Calculated properties

neutral Sc atom interacting with a neutral Te atom in vacuum, lowest potential curve found, separated-atom asymptote set to zero | scalar-relativistic LDA (remark: not checked against measurements) | interaction energy ΔE_int at 0.6 Å: 1039.3 eV | interaction energy ΔE_int at 0.7 Å: 610.9 eV | interaction energy ΔE_int at 0.8 Å: 384.4 eV | interaction energy ΔE_int at 0.9 Å: 253.9 eV | interaction energy ΔE_int at 1 Å: 171.4 eV | interaction energy ΔE_int at 1.1 Å: 115.7 eV
monoclinic HfO2 [P21/c, monoclinic], complex formed by a substitutional C impurity at the O site and a substitutional F impurity at the O site, charge 0, spin 1/2, on the O site with 4 Hf at a mean 2.20 Å and the O site with 3 Hf at a mean 2.08 Å, about C1 symmetry, nucleus: Hf with 5 O at 2.07 to 2.17 Å, 1 F at 2.21 Å and 1 C at 2.23 Å, 2.23 Å from the atom with the most spin | DFT-HSE06 (remark: this charge is never the stable one) | local spin population from Voronoi analysis: 0.066 electrons | PAW-sphere s spin population of the atom: 0.003 electrons | p-projected spin magnetization within the atom's PAW sphere: 0.007 electrons | d-projected spin magnetization within the atom's PAW sphere: 0.056 electrons
neutral Br atom interacting with a neutral La atom in vacuum, lowest electronic state found, classical scattering, repulsive part of the potential, La projectile on a stationary Br target, lab-frame energy | scalar-relativistic r2SCAN (remark: not checked against measurements) | −(1/N)(dE/dx)_n at E = 274 eV: 706 eV Å² | −(1/N)(dE/dx)_n at E = 822 eV: 1290 eV Å² | −(1/N)(dE/dx)_n at E = 2738 eV: 2310 eV Å² | −(1/N)(dE/dx)_n at E = 8215 eV: 3660 eV Å²
neutral He atom interacting with a neutral Si atom in vacuum, lowest state identified, atoms colliding head-on, vs. initial relative kinetic energy | scalar-relativistic Hartree-Fock (remark: not checked against measurements) | apsis of the collision at 1 eV: 1.608 Å | apsis of the collision at 3 eV: 1.259 Å | apsis of the collision at 10 eV: 0.978 Å | apsis of the collision at 30 eV: 0.756 Å | apsis of the collision at 100 eV: 0.524 Å | apsis of the collision at 300 eV: 0.3169 Å
gas-phase electron-impact dissociative ionization e + Ir(O)H2 → Ir(O)H⁺ + H + 2e | B2GP-PLYP-D3(BJ)//ωB97X-D3(BJ) (remark: not checked against measurements) | minimum energy thermochemically required for the reaction at 0 K: 12.32 eV
freestanding ZrO2 membrane with (100) faces and 6 cation layers, derived from the monoclinic P21/c polymorph, double-sided HCl adsorption, 1 per side per 28 Å² cell | PBEsol on r2SCAN+rVV10 geometries (remark: not checked against measurements) | γ_surf (mean of both faces, relative to the crystal and free HCl at 0 K): 0.56 J m-2 | E_form from bulk monoclinic P21/c and free molecular HCl at 0 K: 162.1 meV per cation | E_ads per HCl on the clean slab (negative if exothermic): -1.788 eV
amorphous In-Ga-Zn-O (In:Ga:Zn = 3:1:2), O atom (bonded to 1 In and 2 Zn; to 1 In and 3 Zn without the defect; 1.45 Å from the defect) at interstitial H (charge +1; as a hydroxyl; nearest metals Zn at 2.3 Å, Zn at 2.4 Å, In at 2.6 Å, In at 2.6 Å and In at 2.8 Å) | DFT-r2SCAN (remark: not checked against measurements; a learned potential made the glass; without the cell's charged background, about 0.2 eV higher per unit of positive charge; with the core hole its sign may differ) | O 1s binding energy shift without final-state effects, relative to the O average in the defect-free film: -0.01 eV | initial-state contribution to the O 1s binding energy shift, referenced to the same atom with no defect present: -0.28 eV
initially bare Al(110), after adsorbing 17.8 H per nm², removal of one surface atom as Al(g), 0.90 nm² cell | RPBE//r2SCAN+rVV10 (remark: not checked against measurements; a rebuilt layer, which a real surface needn't reach; an upper bound) | removal energy of the most easily removed site found, with surface species providing any ligands: 3.48 eV
gaseous SnCl(NH2)2, name: diamidochlorotin | ωB97X-D3(BJ) | Sn-Cl internuclear distance: 2.346 Å | distance from central Sn to ligand N: 2.033 Å | smallest chlorine–tin–nitrogen angle: 103 deg | largest ∠Cl–Sn–N: 104 deg | angle subtended at Sn by two N atoms: 105 deg
F on O's site in amorphous InGaZnO4, at an O site originally bonded to Ga at 1.92 Å, Zn at 2.00 Å, Ga at 2.11 Å, In at 2.25 Å | DFT-HSE06 (remark: a learned potential made the glass; not checked against measurements; one site in one model) | charge-state transition level (+1/-1) under the CBM: -0.73 eV
gaseous GeH3(tBu), name: (tert-butyl)germane | ωB97M-V//ωB97X-D3(BJ) (remark: not checked against measurements) | vertical IP: 9.69 eV | ionization energy (adiabatic): 8.67 eV
an adlayer of Al(CH3) on Ru(10-11), 0.93 nm² cell | rev-vdW-DF2 (remark: not checked against measurements) | integral formation energy per adsorbate at 1.1 nm⁻², Al(s)/CH4(g)/H2(g) references: -1.50 eV | integral formation energy per adsorbate at 2.2 nm⁻², Al(s)/CH4(g)/H2(g) references: -1.53 eV | integral formation energy per adsorbate at 5.4 nm⁻², Al(s)/CH4(g)/H2(g) references: -1.52 eV | integral formation energy per adsorbate at 6.5 nm⁻², Al(s)/CH4(g)/H2(g) references: -1.49 eV | integral formation energy per adsorbate at 7.6 nm⁻², Al(s)/CH4(g)/H2(g) references: -1.42 eV | integral formation energy per adsorbate at 8.6 nm⁻², Al(s)/CH4(g)/H2(g) references: -1.35 eV
SrTiO3/SrHfO3 superlattice (perovskite structure, (001) orientation), 1 and 1 cation planes in turn, stress-free, space group Pc, pseudocubic axes a ≤ b | r2SCAN+rVV10 (remark: not checked against measurements; its symmetry isn't settled; omits the quantum motion that keeps real SrTiO3 non-polar) | average a-axis polar displacement of titanium atoms: 0.097 Å | polar displacement parallel to b averaged over titanium sites: 0.097 Å | average polar shift of Ti in the c direction: 0.005 Å
gas-phase reaction SiCl3(OMe) → SiCl3 + OMe | a collision-limit estimate on CCSD(T)//PBE0-D3(BJ) (remark: not checked against measurements) | log10 of an upper bound on the high-pressure rate constant in s⁻¹ at 200 °C: -35.9 | log10 of an upper bound on the high-pressure rate constant in s⁻¹ at 300 °C: -26.3 | log10 of an upper bound on the high-pressure rate constant in s⁻¹ at 400 °C: -19.6
H-terminated Si(001)-(2×1), reaction H* + H* → H2(g) (recombinative desorption) at the two atoms of one dimer (Si-H and Si-H), 2.36 nm² surface cell | transition-state theory on r2SCAN+rVV10 (remark: this method missed its lab check on barriers) | base-10 logarithm of the barrier-crossing rate constant in s⁻¹ at 400 °C: -6.2 | base-10 logarithm of the barrier-crossing rate constant in s⁻¹ at 600 °C: -1.7 | base-10 logarithm of the barrier-crossing rate constant in s⁻¹ at 800 °C: 1.1 | base-10 logarithm of the barrier-crossing rate constant in s⁻¹ at 1000 °C: 3.1
vacancy of Te beside a vacancy of Te across the layer in free-standing monolayer 2H-MoTe2 | rev-vdW-DF2 | favoured charge state q for E_F in the middle of the gap: 0.00 e